{"formula": "Sn3S4Se2", "sg": "#12", "case": "atomically thin sheet, N = 2 layers", "xc": "PBE+D3(BJ)", "electron affinity [eV]": 5.22}
{"formula": "SnSe (tin selenide)", "case": "(001)-cut slab, approx. thickness 12 Å, S instead of the outermost Se", "xc": "PBE0@PBE", "electron affinity [eV]": 3.12}
{"formula": "InSbSe3", "case": "atomically thin sheet", "xc": "DFT (PBEsol)", "remark": "doubtful", "electron affinity [eV]": 5.12}
{"formula": "Na3HF2", "sg": "C2/m", "case": "(001) surface, 12.7 Å film", "xc": "HSE06@PBE", "electron affinity [eV]": 0.73}
{"formula": "hexagonal-diamond Ge", "sg": "#194", "case": "(11-20) slab, 6.0 Å slab, dangling bonds saturated with H", "xc": "DFT-LDA", "electron affinity [eV]": 3.28}
{"formula": "tetragonal SnO", "case": "atomically thin sheet, N = 4 layers", "xc": "r2SCAN meta-GGA", "electron affinity [eV]": 3.90, "measured": "SnO (P4/nmm): electron affinity 3.8 eV (printed film about 4 nm thick, UPS)"}
{"formula": "Cd2ZnS2Se", "sg": "#44", "case": "(100) slab, 4.1 Å thick", "xc": "PBEsol+D3(BJ)", "electron affinity [eV]": 3.73}
{"formula": "sanmartinite (ZnWO4)", "case": "(001) slab, 7.5 Å thick", "xc": "DFT (PBEsol)", "electron affinity [eV]": 5.05}
{"formula": "LaSi2NbO8", "sg": "#119", "case": "(100) slab, 10.4 Å thick", "xc": "PBE0@PBE", "electron affinity [eV]": 3.50}
{"formula": "InGaAlP3 (indium gallium aluminum phosphide)", "sg": "#156", "case": "(11-20) slab, 5.9 Å thick", "xc": "DFT (PBE)", "electron affinity [eV]": 4.89}
{"formula": "InGaAlN3 (indium gallium aluminum nitride)", "sg": "#4", "case": "(001) slab, 9.8 Å thick", "xc": "DFT (PBEsol)", "electron affinity [eV]": 4.54}
{"formula": "Al2InGa3Sb6 (aluminum indium gallium antimonide)", "sg": "#8", "case": "(010) slab, 19.7 Å thick", "xc": "HSE03", "electron affinity [eV]": 3.90}
{"formula": "In2AlAs2Sb", "sg": "#44", "case": "(100) slab, 6.4 Å thick", "xc": "r2SCAN meta-GGA", "electron affinity [eV]": 4.56}
{"formula": "Nb2O5 (niobium oxide)", "sg": "#59", "case": "(010) slab, 13.0 Å thick", "xc": "DFT (PBEsol)", "electron affinity [eV]": 4.62, "measured": "Nb2O5 (phase not stated): electron affinity 4.25 eV (from conduction band minimum versus vacuum)"}
{"formula": "NaCl-type CsI", "case": "(001) slab, 7.6 Å thick", "xc": "HSE06@PBE", "electron affinity [eV]": 1.24, "measured": "CsI (Pm-3m): electron affinity 0.1 eV"}
{"formula": "zinc-blende CdS", "sg": "F-43m", "case": "(110) surface, 8.4 Å film", "xc": "PW91", "electron affinity [eV]": 4.45, "measured": "CdS (P63mc): electron affinity 4.5 eV"}